Nb substituting for Rh at the Σ3 (112)[1-10] symmetric tilt grain boundary in CsCl-type RhAl (one solute atom per 0.87 nm²) was studied in RPBE (remark: not checked against measurements), where its segregation energy from a substitutional site in bulk RhAl (negative if bound) (most stable site) equals -0.91 eV.
the decomposition of surface-bound CH3OH to surface-bound CH2OH and H on Mo(110) with 10.7 coadsorbed O atoms per nm² (surface cell area 1.12 nm²) was studied in r2SCAN+rVV10//rev-vdW-DF2 (remark: the same calculation in rev-vdW-DF2 missed its lab check on clean surfaces' barriers; the layer has a lower arrangement that the search missed; any barrier to entering the layer is left out), where its energy of the transition state relative to the gas-phase reactant equals 0.01 eV.
Within HSE06, a substitutional Pb impurity at the Al site (Pb_{Al}) in cubic Ga3AlP4 (gallium aluminum phosphide) [No. 215] (alloy with ordered site occupancies) (remark: spin-orbit coupling matters here, and is left out; this method missed its lab check) is found to have a transition level above valence band (+1/0) of 1.79 eV and a transition level below conduction band (+1/0) of 0.49 eV.
Within DD-r2SCAN, Te on P's site next to a vacancy of Ga in zinc-blende GaP [F-43m] (in its lowest form at each charge) (remark: not checked against measurements) is found to have a relaxation volume (charge -2, Fermi level at the valence band top) of -0.2 Å³, a relaxation volume (charge -2, Fermi level at the conduction band bottom) of 5.5 Å³, a slope of the formation energy with tensile biaxial strain in the (001) plane (charge -2, Fermi level at the valence band top) of 1 meV/%, a slope of the formation energy with tensile strain under uniaxial stress along [110] (charge -2, Fermi level at the valence band top, minimum over orientations) of -10 meV/% and a slope of the formation energy with tensile strain under uniaxial stress along [110] (charge -2, Fermi level at the valence band top, maximum over orientations) of 12 meV/%.
An O atom (bonded to 2 In and 2 Zn; 3.08 Å from the defect) at an O vacancy holding two H (charge 0; as two H on metals; the missing O was bonded to 1 In and 2 Zn; nearest metals Zn at 2.0 Å, In at 2.1 Å, Zn at 2.3 Å, In at 3.4 Å and In at 3.4 Å) in amorphous ternary oxide containing indium and zinc in a mole ratio of 2 to 1 was studied in r²SCAN (remark: such values missed their lab check; a learned potential made the glass), where its quadrupole coupling C_Q of ¹⁷O equals 2.98 MHz and its field-gradient asymmetry η equals 0.24.
the gas-phase dissociative ionization e⁻ + AlCl(NMe2)2 → AlCl(NMe2) + NMe2⁺ (rearranged) + 2 e⁻ was studied in CCSD(T)//ωB97X-D3(BJ) (remark: not checked against measurements), where its thermochemical threshold energy at 0 K equals 9.70 eV.
Within ωB97M-V/SMD//B3LYP-D4, the aqueous cleavage of the Si-O bond of Si(CH=CH2)(CH3)2-OSiH3 (a cluster model of a silylated oxide or low-k film) by HF2⁻ (associative attack at 1 molar etchant, with 3 more water molecules included explicitly) (remark: this method missed its lab check) is found to have an electronic energy of the reactant complex relative to the separated reactants of -28.8 kJ/mol, an electronic energy of the first transition state relative to the separated reactants (Si-F forms and 2 H transfers) of 15.9 kJ/mol, an electronic energy of the intermediate relative to the separated reactants (adduct) of 7.5 kJ/mol, an electronic energy of the second transition state relative to the separated reactants (Si-O breaks and H transfer) of 11.1 kJ/mol and an electronic energy of the product complex relative to the separated reactants of -33.7 kJ/mol.
Within r2SCAN on r2SCAN+rVV10 geometries, an S atom (bonded to 2 H, and to Hf of the surface; donating an H bond to O) of intact adsorbed H2S on fluorine-terminated m-HfO2(001) with a bridging F density of 7.6 nm⁻² (coverage 0.95 × 10¹⁴ cm⁻²) (remark: one of several forms of this termination; the surface is metastable, as it has a lower form) is found to have a Bader charge of S (ground state) of -0.08 e, a Bader charge of S (with the core hole, counting its charge) of -0.10 e and an adsorbate's gain of Bader electrons with the core hole (which overstates the charge transfer) of 0.21.
Rh(MeCp)(chd) adsorbed on Rh(111) precovered with 7.6 CO per nm² (1.57 nm² cell, chd: 1,3-cyclohexadiene) was studied in rev-vdW-DF2 (remark: this method missed its lab check on clean surfaces), where its adsorption energy (negative if bound) equals -2.09 eV and its change in adsorption energy from the clean surface (positive if weaker) equals -0.74 eV.
Within HSE06 on r2SCAN geometries, an O atom (bonded to 1 In, 1 Ga and 1 Zn; 3.94 Å from the defect) at an O vacancy (charge +2; the missing O was bonded to 2 Ga; nearest metals Ga at 1.6 Å, Ga at 2.7 Å, Zn at 2.8 Å, Ga at 3.1 Å and In at 3.5 Å) in a-InGaZnO (In:Ga:Zn = 1:3:2) (remark: such values missed their lab check; a learned potential made the glass; includes a lasting rearrangement of the glass) is found to have a quadrupole coupling C_Q of ¹⁷O of -4.45 MHz.
the gas-phase dissociative ionization Mn(OH)(hfac) + e⁻ → Mn(OH) + hfac⁺ (rearranged) + 2 e⁻ (hfac: hexafluoroacetylacetonato) was studied in r2SCAN-D4//ωB97X-D3(BJ) (remark: not checked against measurements), where its thermochemical threshold energy at 0 K equals 14.65 eV.
A Ga atom (bonded to 4 O at 1.85 to 1.91 Å) in a-Ga2O3 (melt-quench model no. 8, without defects) was studied in r2SCAN with semicore states (remark: such values missed their lab check; a learned potential made the glass), where its quadrupole coupling C_Q of ⁷¹Ga equals 22.4 MHz.
Within r²SCAN, a substitutional Na impurity at the Ni site (Na_{Ni}) in trigonal Ni2Al3 intermetallic [No. 164] (rich limits from the elemental reference phases or the onset of spontaneous vacancy formation, neglecting secondary compound phases) (remark: not checked against measurements) is found to have a solution energy (Ni-rich, Na from bulk Na) of 4.21 eV and a solution energy (Al-rich, Na from bulk Na) of 2.61 eV.
a parallel bilayer of CaI2 midway between AbC AbC and AbC BcA stacking (stacking listed bottom to top, anions in uppercase) was studied in HSE06-D3(BJ) on r2SCAN+rVV10 geometries (remark: not checked against measurements; sensitive to the layer spacing, which this method didn't relax), where its energy relative to AbC AbC stacking equals 27.91 meV per unit cell.
Within RPBE-D3(0) on r2SCAN+rVV10 geometries, a single N atom on free-standing nanoporous graphene (one hexagon of six C atoms removed, 6 pore-edge atoms substituted by O) (at its landing site) (remark: bonds of the sheet break open) is found to have a net spin moment of 0.00 μB.
the reaction Ti(N(CH3)2)4* → Ti(CH3NCH2)(N(CH3)2)3* + H* on Si/Ti-terminated Ti5Si3(0001) was studied in rev-vdW-DF2 (remark: this method puts whole depositions too far uphill; the program warned about an electronic state), where its reaction energy (each species adsorbed separately) equals -1.10 eV.